At the DFT (r2SCAN) level, orthorhombic AgMnPaS$_4$ (space group Imma) shows a volume of 22.7 Å³ per atom. At the r2SCAN + spin-orbit coupling level, C9H15N5O3 (space group P-1) shows a valence spin splitting of 0.00 meV, a valence spin splitting coefficient α of 0.00 eV Å, a conduction spin splitting of 0.00 meV and a conduction spin splitting coefficient α of 0.00 eV Å.